orthorhombic FeCoPd [Pnma] / PBEsol+DMFT / computed Eg 0.00 eV